DFT results

With r2SCAN ΔSCF on r2SCAN+rVV10 geometries, we obtain for a Cl atom (bonded to Zr; accepting an H bond from O; Cl-Zr 2.59 Å; one of 3 alike) of intact adsorbed ZrCl4 on amorphous InGaZnO$_{4}$ with 6.9 OH groups/nm² (adsorbed at an areal density of 0.86/nm²) (remark: not checked against measurements; one small patch, and a learned potential made the glass; the surface is metastable, as it has a lower form; a bond of the surface opens) a Cl 2p3/2 core-level shift (CLS) from the line of Cl bound to Zr in gas-phase ZrCl$_{4}$ of -3.33 eV, a Cl 2p3/2 BE shift, initial-state part (reference: Cl bonded to Zr in gas-phase ZrCl$_{4}$) of -2.01 eV and a core-hole screening part of the Cl 2p3/2 CLS relative to Cl bonded to Zr in an isolated ZrCl$_{4}$ molecule of -1.32 eV.

With r2SCAN+rVV10, we obtain for a single Mo adatom on 2 ML pseudomorphic Ag/Mo(110) (remark: this method missed its lab check on metal adatoms; the added element's arrangement is assumed) an atomic adsorption energy with respect to the isolated atom (negative means binding) of -2.146 eV.

Calculations on an In atom (bonded to 5 O; 3.09 Å from the defect) at interstitial H (charge +1; as a hydroxyl; nearest metals Zn at 2.4 Å, Zn at 2.6 Å, Zn at 2.6 Å, Zn at 2.6 Å and Zn at 2.7 Å) in amorphous indium zinc oxide with an atomic In:Zn ratio of 1:2 with HSE06 on r2SCAN geometries (remark: such values missed their lab check, which had only other elements; a learned potential made the glass; the structure isn't a minimum in HSE06) yield a quadrupole coupling constant C_Q of ¹¹⁵In of 174 MHz.

Calculations on GaN(0001), with OH on three in four of the top Ga atoms and H2O on the rest, after replacing 2.9 OH per nm² by Cl (1.05 nm² cell) with r2SCAN+rVV10 (remark: the polar slab has an unscreened field; the starting surface has a lower form) yield a back bonds broken per computational cell of 0.0.

Calculations on the reaction Zn(C2H5)(hfac)* → Zn(C2H5)* + hfac* on Ir(111) (hfac: hexafluoroacetylacetonate) with RPBE//rev-vdW-DF2 (remark: this method puts whole depositions too far uphill) yield a reaction energy at infinite separation of the adsorbed species of 0.02 eV.

With PBEsol ΔSCF on r2SCAN+rVV10 geometries, we obtain for a C atom (bonded to 3 H and N; C-N 1.48 Å; one of 7 alike) of intact adsorbed Mo(NMe2)4 on amorphous Al$_{2}$O$_{3}$ with 7.2 OH groups/nm² (adsorbed at an areal density of 0.90/nm²) (remark: not checked against measurements; one small patch, and a learned potential made the glass; the surface is metastable, as it has a lower form; at best metastable, as a reacted form is lower) a core-level C 1s binding-energy shift (relative to C bonded to 3 H and N in gaseous Mo(NMe2)4) of 0.05 eV.

With LAK on r2SCAN geometries, we obtain for an O atom (bonded to 1 In and 3 Zn at 1.91 to 2.25 Å) in amorphous indium zinc oxide with an atomic In:Zn ratio of 1:1 (undefected host, quenched structure no. 2) (remark: such values missed their lab check; a learned potential made the glass; the sign means little, as η is near 1) a ¹⁷O NMR quadrupolar coupling parameter C_Q of -1.06 MHz.

With r2SCAN+rVV10, we obtain for pentakis(dimethylamido)tantalum adsorbed on a full inhibitor layer of butanethiol (bound by BuSH → C4H9S* + ½ H2; 5.7 per nm²) on bare (0001) face of ruthenium (lateral cell area: 1.57 nm²) (remark: not checked against measurements) an adsorption energy for molecular (undissociated) adsorption, negative if favorable of -0.69 eV.

Calculations on a vacancy–F defect pair ($\mathrm{V_{O}}$–$\mathrm{F_{O}}$) in α-quartz O$_{2}$Si (charge 0, spin 1/2, about C1 symmetry, nucleus: O with 2 Si at 1.62 to 1.65 Å, 1.65 Å from the atom with the most spin, the higher in isotropic coupling's size of 2 such) with r2SCAN on HSE06 geometries (remark: in a test radical the isotropic part was over 25% off the all-electron value) yield a ¹⁷O isotropic hyperfine coupling constant of -16.2 MHz and an A$_{dip}$(¹⁷O) (A∥ = A$_{iso}$ + 2A_dip) of -9.48 MHz.

With r2SCAN+rVV10, we obtain for polar o-Hf$_{0.5}$Zr$_{0.5}$O$_{2}$ co-doped on the cation sublattice with Lu (6.25%) and Ta (6.25%) (zero external stress, one Hf$_{14}$Zr$_{14}$Lu$_{2}$Ta$_{2}$O$_{64}$ SQS supercell, one domain, index 1 for the long axis and 3 for the polar axis, pointing along P relative to fluorite) (remark: not checked against measurements) a piezoelectric tensor component e$_{33}$ of -1.50 C m⁻², a piezoelectric tensor component e$_{31}$ of -1.67 C m⁻², a piezoelectric tensor component e$_{32}$ of -1.61 C m⁻², a piezoelectric tensor component e$_{15}$ of -0.24 C m⁻² and a piezoelectric tensor component e$_{24}$ of 0.70 C m⁻².

Calculations on a substitutional Nb impurity at the Hf site in t-HfO$_{2}$ with DD-RSH-CAM (remark: this method missed its lab check) yield a most positive stable charge of 1 e and a q$_{min}$ (lowest stable charge state) of -1 e.

Calculations on TiN (Fm-3m) (in tension along [221], other stresses relaxed) with PBEsol (remark: the same calculation in r2SCAN missed its lab check; in r2SCAN an instability sets in before the peak) yield an ideal tensile strength (first maximum of the true stress) of 62.8 GPa.

Calculations on Ti substituting for Si at the (112)[1-10] symmetric tilt grain boundary in C11b MoSi2 (substituting for Si on the boundary plane, one solute atom per 0.82 nm²) with r2SCAN (remark: not checked against measurements; the solute relaxes over 1 Å off that site) yield a segregation energy E$_{seg}$ (zero: solute substituting in bulk MoSi$_{2}$, negative: bound) of -1.28 eV.

Calculations on an Si2=N• dangling bond near the Si$_{3}$N$_{4}$/polar Al$_{0.25}$Ga$_{0.75}$N interfaces (3.3 Å into the amorphous Si3N4 from interface 2, the N face, (000-1), of Al0.25Ga0.75N against Si3N4, total charge 0, reaction: N• + H2 → N-H + H) with LC-ωPBE (remark: one path at one site in one model; the released atom ends up bonded, not free; an end point may not be fully relaxed; more than one step, with one saddle converged; not checked against measurements) yield a saddle-point energy relative to the neutral dangling bond and H$_{2}$ at infinite separation of 1.15 eV.

With LAK + Boltzmann transport with a constant relaxation time, we obtain for Sr3Sn5 (Cmcm) (r2SCAN structure, axes b < a < c) (remark: the same calculation in r2SCAN missed its lab check on Hall coefficients for a constant mean free path) an ordinary Hall coefficient R$_{0}$ at 295 K in a weak field parallel to a (negative for electron-like carriers) of 2.45 ×10⁻¹⁰ m³/C, a low-field ordinary Hall constant at 295 K for a field applied along the b direction (positive if hole-like) of 2.34 ×10⁻¹⁰ m³/C, a low-field ordinary Hall coeff. (295 K, B ∥ c, n-type negative) of -2.14 ×10⁻¹⁰ m³/C and a direction-averaged ordinary low-field Hall coefficient R$_{H}$ at 295 K (negative for electrons) of 0.884 ×10⁻¹⁰ m³/C.

Calculations on the aqueous cleavage of the Si-Si bond of SiF-Si at a corner of a ten-atom cage cut from silicon and capped with H, as on a (111) face (a cluster model of silicon) by HF (3 extra explicit H2O, [etchant] = 1 M, associative pathway) with PBE0-D3(BJ)/SMD//B3LYP-D4 (remark: this method missed its lab check; a lower path may exist) yield a ΔG‡ at 25 °C (maximum rise in G from the reactants or any prior minimum) of 108.5 kJ mol⁻¹ and a log10 of the pseudo-first-order Eyring rate constant per bond in s⁻¹ at 25 °C and 1 mol/L etchant of -6.2.